| Formula | Symmetry | Case | Method | Remark | Result |
|---|---|---|---|---|---|
| electron-impact fragmentation of GeH(OH)₂ gas into the cation Ge(OH)₂⁺ and the atomic anion H⁻ | - | - | B2GP-PLYP-D3(BJ)//ωB97X-D3(BJ) | not checked against measurements | thermodynamic threshold (T = 0 K) 10.19 eV |
| Rh(CH₂CHCH₂)₂* → Rh(CH₂CHCH₂)* + CH₂CHCH₂* on Rh(211) | - | - | rev-vdW-DF2 | - | Rh–C distance in the transition state, breaking bond 2.19 Å; TS imaginary mode frequency with a frozen slab (absolute value) 83 cm⁻¹; transition-state net Bader charge of the adsorbate -0.20 e; ZPE(TS) − ZPE(reactant state) -0.03 eV |
| non-crystalline SiC hydrogenated to 42 at.% H (cell formula Si₄₀C₄₄H₆₀) | - | one N2 molecule, most favorable site in one cell, center to nearest glass atom 2.27 Å before insertion, shortest contact after insertion 2.29 Å for N–H | r²SCAN+rVV10 | not checked against measurements; the glass is a bond-switching model | solution energy E_sol (gas-phase reference, negative = bound) 0.03 eV; ZPE correction to the solution energy 0.04 eV |
| Si(100)-(2×1) with two H per dimer, one on each dimer atom | - | reaction Si-H* + SiH3Cl → Si-Cl* + SiH4, A = 1.18 nm², P = 10 Pa | transition-state theory on optB88-vdW//r²SCAN+rVV10 | r2SCAN+rVV10 missed its lab check on sticking probabilities | Arrhenius activation energy of the surface reaction starting from the adsorbed state at 250 °C 1.62 eV; log10 of the forward rate constant from the adsorbed state (s⁻¹) at 250 °C -2.8; decadic logarithm of the reverse reaction rate constant, k in s⁻¹, at 250 °C -3.8; log10 γ (γ = reaction probability per collision) at 250 °C -15.8 |
| ferroelectric orthorhombic HfO₂ | - | interstitial Ni (Niᵢ) diffusion, path: the lowest for long-range travel along one line, charge 0 | DFT-r2SCAN | not checked against measurements | migration energy barrier 0.94 eV; activation volume for migration (positive when the barrier increases with pressure) 4.2 Å^3; rate of change of the diffusion barrier with equibiaxial tensile strain in the (001) plane -114 meV/%; strain sensitivity of the diffusion (migration) barrier, ∂E_m/∂ε, uniaxial stress along [100], tension positive -77 meV/% |
| isolated neutral Al–Sb diatomic system | - | lowest unrestricted SCF solution located | scalar-relativistic Hartree-Fock | unlike r2SCAN's | number of excess majority-spin electrons at a distance of 2 Å 2 |
| B2 NiAl | - | W substituting for Al (WAl) | DFT-PBEsol | not checked against measurements | defect relaxation volume 4.7 Å^3; rate of change of formation energy with (001) in-plane biaxial tensile strain -35 meV/%; dE_f/dε (uniaxial stress ∥ [100], tensile ε > 0) -11 meV/% |
| Pca2₁ Hf₀.₅Zr₀.₅O₂ with 6.25% Ti on the cation sites | - | biaxially strained (-1%) (111) film, single Hf₁₅Zr₁₅Ti₂O₆₄ SQS, coherent polarization reversal, O-crossing path through Pbcm (cation planes traversed) | DFT (LDA) | the same calculation in r2SCAN+rVV10 missed its lab check; real films switch at far lower fields | homogeneous-switching coercive field from the path's steepest slope, forward 15.9 MV/cm; homogeneous-switching coercive field from the path's steepest slope, backward 16.2 MV/cm |
| amorphous In-Ga-Zn oxide (In:Ga:Zn = 5:1:6) | - | O atom (bonded to 3 In and 1 Ga; to 2 In and 1 Ga without the defect; 3.79 Å from the defect) at interstitial H (charge -1; as a hydroxyl; nearest metals In at 2.2 Å, Zn at 2.4 Å, Zn at 2.5 Å, In at 2.5 Å and In at 2.9 Å) | DFT-r2SCAN | such values missed their lab check; a learned potential made the glass; metals trap two of the electrons, and in HSE06 such forms are almost never as stable as charge +1; includes a lasting rearrangement of the glass | electric quadrupole coupling constant C_Q of the O-17 nucleus -3.47 MHz; quadrupole asymmetry parameter η 0.11 |
| alpha-Al2O3 | R-3c | Cl on O's site next to a vacancy of Al, charge +1, spin 1/2, about C1 symmetry, nucleus: O with 3 Al at 1.88 to 1.92 Å, with the most spin | r²SCAN on HSE06 geometries | the ground state is unsure | C_Q(¹⁷O) -9.07 MHz; spin density integrated over the atom's Voronoi cell 0.581 electrons |
| hexagonal NbSi₂ | No. 180 | random distribution of Si on the Nb sublattice, 10% of Nb sites, equivalent to 3.2 per 100 total lattice sites, no thermal vibrations, isotropic average | LDA + Kubo-Greenwood on PBEsol geometries | not checked against measurements; many defects may have changed form on relaxing | electrical resistivity in the T → 0 limit 165 micro-ohm cm; specific residual resistivity of the defects ρ_0/c 52 μΩ cm per % of sites |
| interstitial H at the θ-CuAl₂ (101)[010] symmetric tilt grain boundary | - | solute coverage 1.08 atoms/nm² | DFT-PBEsol | not checked against measurements; a lower structure of the clean boundary exists | ΔE_seg, most stable site, referenced to the like site in bulk CuAl₂ (negative for binding) -0.09 eV |
| gas-phase ligand exchange Rh(C2H4)2Cp + AlCl3 → Rh(C2H4)2Cl + AlCpCl2 | - | - | PBE0-D3(BJ)//ωB97X-D3(BJ) | not checked against measurements; a lower saddle may exist | ΔH_TS (298 K, singlet, step 1 of 2, vs. separated reactants) -5.0 kJ mol⁻¹ |
| clean Cu(111) | - | RuO4 adsorbed on a full inhibitor layer of hexanethiol (bound by HexSH → C6H13S* + ½ H2; 6.1 per nm²), A = 1.48 nm² per cell | optB88-vdW//r²SCAN+rVV10 | not checked against measurements; the adsorbed precursor has a lower state, perhaps behind a barrier | adsorption energy for molecular (undissociated) adsorption, negative if favorable -0.78 eV |
| gas-phase reaction GaMe2Cl → GaMeCl + Me | - | - | a collision-limit estimate on CCSD(T)//PBE0-D3(BJ) | not checked against measurements | log₁₀ of the upper-bound high-pressure-limit rate coefficient in s⁻¹ at 200 °C -16.6; log₁₀ of the upper-bound high-pressure-limit rate coefficient in s⁻¹ at 300 °C -10.5; log₁₀ of the upper-bound high-pressure-limit rate coefficient in s⁻¹ at 400 °C -6.2 |
| low-density amorphous structure of InGaZnO₄ at 5.53 grams per cubic centimetre | - | Zn atom (bonded to 5 O; 3.47 Å from the defect) at interstitial H (charge -1; as H on metal; nearest metals Zn at 1.8 Å, In at 1.9 Å, Zn at 2.5 Å, Ga at 2.8 Å and In at 3.1 Å) | DFT-r2SCAN | such values missed their lab check; a learned potential made the glass; usually not the lowest form at this charge | ⁶⁷Zn quadrupole coupling C_Q (eQV_zz/h) -14.6 MHz; quadrupole asymmetry parameter η 0.69 |
| tailed-C7 adsorbed on Ir(211) | - | tailed-C7: a ring of six bare carbon atoms with a seventh on it | RPBE//rev-vdW-DF2 | the same calculation in rev-vdW-DF2 missed its lab check | E_form using CH₄ gas and H₂ gas as references 13.98 eV |
| cubic Mo | No. 229 | He in an interstitial position (Heᵢ), p(He) = 1 bar, compound formation neglected | r²SCAN+rVV10 on rescaled r²SCAN geometries | not checked against measurements | common logarithm of the equilibrium He-to-host atom ratio in solid solution at 100 °C -78.8; common logarithm of the equilibrium He-to-host atom ratio in solid solution at 400 °C -46.1; common logarithm of the equilibrium He-to-host atom ratio in solid solution at 800 °C -30.9 |
| cyclo[C(C(CH₂)(CH₃))CH(O)CHC(CH₂)CHCH]* on Ru(0001) | - | - | optB88-vdW//rev-vdW-DF2 | the same calculation in rev-vdW-DF2 missed its lab check | reaction energy to form it from the gases CH₄, H₂O and H₂ 7.25 eV |
| non-polar orthorhombic (Pbcn) HfO2 with Nb on 3.12% of the cation sites and N on 1.56% of the anion sites | - | stress-free, one quasi-random Hf31NbO63N cell | DFT-r2SCAN | not checked against measurements | shortest pseudocubic lattice parameter 4.902 Å; second-longest pseudocubic lattice parameter 5.217 Å; longest pseudocubic lattice parameter 5.740 Å |
| reactant complex of the gas-phase reaction Si(OCH3)3(CH2CH2CH3) + Si(O)(OSiH3)2 → Si(OCH3)(OSiH3)2(OSi(OCH3)2(CH2CH2CH3)) | - | singlet; second reactant: a molecular model of a silanone, which is an Si=O; surface modeled: silica | PW6B95-D3(BJ)//ωB97X-D3(BJ) | not checked against measurements | 298 K enthalpy referenced to the isolated reactants -142.0 kJ mol⁻¹ |
| amorphous In-Ga-Zn oxide (In:Ga:Zn = 3:1:1) | - | In atom (neighbours O at 2.04, 2.06 and 2.12 Å; H at 2.29 Å; nearest metal In at 3.23 Å; 2.07 Å from the defect) with the most spin in its sphere at an O vacancy holding one H (charge 0; as H on metal; the missing O was bonded to 4 In; nearest metals In at 2.1 Å, In at 2.1 Å, In at 2.6 Å, In at 2.6 Å and In at 2.9 Å) | DFT-r2SCAN | a learned potential made the glass; it may ionize in a larger cell; this form is never the stable one in HSE06 | s-like net spin within the atom's PAW radius 0.132 electrons; n_p↑ − n_p↓ within the atomic PAW sphere 0.090 electrons; local d spin magnetization in the PAW sphere 0.003 electrons |
| AlH₂(N(CH₃)₃)* → AlH(N(CH₃)₃)* + H* on Al-terminated Al₃Ti(110) | - | - | rev-vdW-DF2 | this method puts whole depositions too far uphill | surface reaction energy ΔE, each adsorbate in its own cell 0.18 eV |
| ZnO | - | Na substituting for Zn (NaZn), N_defect = 1e20 cm^-3, charge state -1, free-carrier scattering omitted | r²SCAN + T-matrix and Boltzmann transport | this method missed its lab check on dopants that give free carriers; the longest shear waves are probably too slow | average phonon-defect scattering rate at 0.5 THz due to the mass difference only 0.0051 ns⁻¹; average phonon-defect scattering rate at 1 THz due to the mass difference only 0.072 ns⁻¹ |